DFT results

With harmonic transition-state theory on RPBE//rev-vdW-DF2, we obtain for splitting of chemisorbed AlClF₂ into adsorbed AlClF and a fluorine adatom on Al-terminated Al₃Ta(110) a base-10 logarithm of the forward reaction rate constant in s⁻¹ at 200 °C of 5.4, a base-10 logarithm of the forward reaction rate constant in s⁻¹ at 300 °C of 6.8, a base-10 logarithm of the forward reaction rate constant in s⁻¹ at 400 °C of 7.7, a log10 of the reverse rate constant in s⁻¹ at 300 °C, per site at unit coverages of 12.6 and a log10 γ at 300 °C, γ = reaction probability per gas-surface collision of 0.0.
Calculations on 1,2,4-triazole adsorbed on bare Ru(0001) (coverage 0.99 per nm², intact) with r2SCAN+rVV10 yield an adsorbate charge state from Bader charge analysis (net charge, electron gain negative) of -0.53 e and a change in surface work function due to the adsorbate of -0.85 eV.
Calculations on Zn in an interstitial position in cubic strontium titanate with r2SCAN with HSE06 band edges + a hydrogenic model with r2SCAN's band mass (remark: a lower state may be missing; the host's gap is unsure) yield a (2+/+) defect level above the top of the valence band of 3.33 eV, a (2+/+) defect level below the bottom of the conduction band of 0.00 eV, a (+/0) defect level above the top of the valence band of 3.33 eV and a (+/0) defect level below the bottom of the conduction band of 0.00 eV.
Calculations on a Zn atom (neighbours O at 1.91, 1.94, 2.05 and 2.08 Å; H at 1.99 Å; nearest metal In at 2.99 Å; 1.99 Å from the defect) at interstitial H (charge 0; as H on metal; nearest metals Zn at 2.0 Å, In at 2.2 Å, Zn at 2.6 Å, In at 2.8 Å and In at 3.1 Å) in In-Ga-Zn oxide (amorphous, 4:1:1 metal atomic ratio) with HSE06 on r2SCAN geometries (remark: a learned potential made the glass; the structure isn't a minimum in HSE06; the isotropic part lacks core polarization; this form is never the stable one in HSE06) yield an isotropic part of the ⁶⁷Zn hyperfine interaction of -43.2 MHz, a smallest-magnitude principal value of the ⁶⁷Zn hyperfine tensor of -38.2 MHz, a ⁶⁷Zn hyperfine principal value (intermediate in magnitude) of -41.9 MHz and a ⁶⁷Zn hyperfine coupling A_zz (largest-magnitude principal value) of -49.5 MHz.
With DFT-r2SCAN, we obtain for Cr incorporated on the In sublattice in wurtzite indium nitride in P6₃mc, No. 186 a number of unpaired electrons in the +3 charge state of 0.0, a number of unpaired electrons in the +2 charge state of 1, a number of unpaired electrons in the +1 charge state of 2, a Cr site-projected magnetic moment inside the PAW augmentation sphere, defect charge +2 of 1.02 μ_B and a Cr site-projected magnetic moment inside the PAW augmentation sphere, defect charge +1 of 1.81 μ_B.
Calculations on Ta in an interstitial position in rhombohedral molybdenum disulfide with DFT-HSE06 (remark: a lower state may be missing; spin-orbit coupling matters here, and is left out; a less sure level; less sure for a partly filled d or f shell; this method missed its lab check) yield a (3+/2+) defect level above the top of the valence band of 0.45 eV, a (3+/2+) defect level below the bottom of the conduction band of 0.89 eV, a (2+/+) defect level above the top of the valence band of 0.73 eV and a (2+/+) defect level below the bottom of the conduction band of 0.61 eV.
With DFT-HSE06, we obtain for tetragonal (P42/nmc) HfO2 with Al on 12.5% of the cation sites and compensating vacancies on 3.12% of the O sites, with the dopants filling adjacent cation planes in turn, normal to the polar phase's a axis (Hf₂₈Al₄O₆₂ supercell, cell shape and volume relaxed to zero stress) (remark: the same calculation in r2SCAN+rVV10 missed its lab check; the tetragonal cell is distorted, and is tetragonal only on average; the cell is held, and may deform if free) an orientationally averaged static dielectric constant, clamped cell of 26.3, a minimum principal static dielectric constant (clamped, constant strain) of 17.8, a median principal value of the static relative permittivity tensor, constant strain of 28.1 and a greatest principal value of the static relative permittivity tensor at zero strain change of 33.0.
With RPBE on rescaled r2SCAN geometries, we obtain for an isolated [100] wire in vacuum, 1.66 nm in diameter, of nickel disilicide in Fm-3m, No. 225 (modeled as a periodic Ni₃₀Si₆₀ cell of 90 atoms) (remark: this method missed its lab check on elements' work functions) a work function of 4.57 eV.